Simulation summary

scalar-relativistic r2SCAN run on isolated neutral Al–Cu atom pair, lowest electronic state found, positive when Cu carries the partial positive charge finished: dipole moment at a separation of 1.1 Å = -0.33 D, dipole moment at a separation of 1.2 Å = -0.30 D, dipole moment at a separation of 1.3 Å = -0.22 D, dipole moment at a separation of 1.4 Å = -0.11 D, dipole moment at a separation of 1.5 Å = 0.08 D, dipole moment at a separation of 1.6 Å = 0.20 D
scalar-relativistic r2SCAN run on isolated neutral Ni–Hf atom pair, lowest electronic state found, positive when Hf carries the partial positive charge finished: dipole moment at a separation of 0.3 Å = -0.69 D, dipole moment at a separation of 0.35 Å = 0.00 D, dipole moment at a separation of 0.4 Å = 0.23 D, dipole moment at a separation of 0.45 Å = 0.87 D, dipole moment at a separation of 0.5 Å = 0.74 D, dipole moment at a separation of 0.6 Å = 3.84 D
PBE0-D3(BJ) run on gaseous LaCl3(NCMe), NCMe: acetonitrile finished: dipole moment = 10.41 D, E_HOMO = -8.18 eV, theoretical HOMO/LUMO gap, ΔEH-L = 6.47 eV, vibrational zero-point energy = 128.6 kJ mol⁻¹, standard molar entropy at 298 K = 477 J/(mol K), harmonic wavenumber of the strongest infrared band = 311 1/cm
ωB97M-V without VV10//ωB97X-D3(BJ) run on gaseous SiH3(OH), name: silanol finished: dipole moment = 1.30 D
ωB97X-D3(BJ) run on gaseous HfF4 finished: dipole moment = 0.01 D
PBE0-D3(BJ) run on gaseous La(OEt)3 finished: dipole moment = 2.75 D, E_HOMO = -6.98 eV, theoretical HOMO/LUMO gap, ΔEH-L = 5.83 eV, vibrational zero-point energy = 544.5 kJ mol⁻¹, standard molar entropy at 298 K = 560 J/(mol K), harmonic wavenumber of the strongest infrared band = 1165 1/cm
PBE0-D3(BJ) run on gaseous ScCl2(NMe2) finished: dipole moment = 3.29 D, E_HOMO = -6.98 eV, theoretical HOMO/LUMO gap, ΔEH-L = 4.74 eV, vibrational zero-point energy = 220.3 kJ mol⁻¹, standard molar entropy at 298 K = 399 J/(mol K), harmonic wavenumber of the strongest infrared band = 465 1/cm
ωB97M-V without VV10//ωB97X-D3(BJ) run on gaseous Mg(OH)(OtBu), name: (tert-butoxo)(hydroxo)magnesium finished: dipole moment = 0.36 D
ωB97X-D3(BJ) run on gaseous MoO2F finished: dipole moment = 2.05 D
ωB97M-V without VV10//ωB97X-D3(BJ) run on gaseous AlH3(PH3), name: trihydrido(phosphine)aluminium finished: dipole moment = 4.14 D
ωB97M-V without VV10//ωB97X-D3(BJ) run on gaseous GeH2I2, name: diiodogermane finished: dipole moment = 1.31 D
scalar-relativistic r2SCAN run on isolated neutral La–Hf atom pair, lowest electronic state found, positive when Hf carries the partial positive charge finished: dipole moment at a separation of 1.5 Å = -1.62 D, dipole moment at a separation of 1.6 Å = -1.34 D, dipole moment at a separation of 1.8 Å = -1.18 D, dipole moment at a separation of 2 Å = -2.40 D, dipole moment at a separation of 2.2 Å = -4.73 D, dipole moment at a separation of 2.4 Å = -4.56 D